First-principles data

DD-r²SCAN predicts that a fluorine-for-oxygen substitution (F_O) in monoclinic hafnium oxide (on the O site with 3 Hf neighbours at a mean 2.08 Å, net spin 1 μB at charge 0 and 0 μB at charge -1) (remark: a lower electronic state was found; such barriers missed their lab check, and real ones can be far lower) has a height of the crossing point above the initial-state minimum in the configuration coordinate diagram, electron capture at q = 0 of 0.04 eV and a Marcus barrier for electron capture in charge state 0 of 0.04 eV.
HISS gives a hydrogen–vacancy defect pair (Hᵢ–V_Ga) in wurtzite gallium nitride (P6₃mc, no. 186) (net spin 1 μB at charge -1 and 0 μB at charge -2) (remark: such barriers missed their lab check, and real ones can be far lower) a height of the crossing point above the initial-state minimum in the configuration coordinate diagram, electron capture at q = -1 of 0.42 eV, a Marcus barrier for electron capture in charge state -1 of 0.45 eV and a Marcus hole-capture barrier, q = -2 of 0.72 eV.
r²SCAN gives an iridium interstitial defect (Irᵢ) in β-silicon nitride (net spin 0 μB at charge +3 and 1 μB at charge +2) (remark: the carrier changes its orbital on the way; such barriers missed their lab check, and real ones can be far lower) an Eb,p (classical, CC diagram, q = +2 before capture) of 0.27 eV and a Marcus hole-capture barrier, q = +2 of 0.26 eV.
HSE predicts that Cl on Si's site in diamond cubic Si (Fd-3m) (net spin 0 μB at charge +1 and 1 μB at charge 0) (remark: the spin is unsure; may be a broken-symmetry spin state; from an extrapolated curve; such barriers missed their lab check, and real ones can be far lower) has an Eb,p (classical, CC diagram, q = 0 before capture) of 1.90 eV.
HSE predicts that a boron-for-carbon substitution (B_C) in 4H-silicon carbide (on the quasi-cubic site of C, net spin 1 μB at charge 0 and 0 μB at charge -1) (remark: such barriers missed their lab check, and real ones can be far lower) has a height of the crossing point above the initial-state minimum in the configuration coordinate diagram, electron capture at q = 0 of 2.25 eV and a Marcus hole-capture barrier, q = -1 of 0.03 eV.
HISS gives a gold interstitial defect (Auᵢ) in α-quartz silica (net spin 1 μB at charge 0 and 0 μB at charge -1, in a metastable form at charge -1) (remark: one charge is never the lowest (negative U); such barriers missed their lab check, and real ones can be far lower) a height of the crossing point above the initial-state minimum in the configuration coordinate diagram, electron capture at q = 0 of 0.49 eV and a Marcus barrier for electron capture in charge state 0 of 0.61 eV.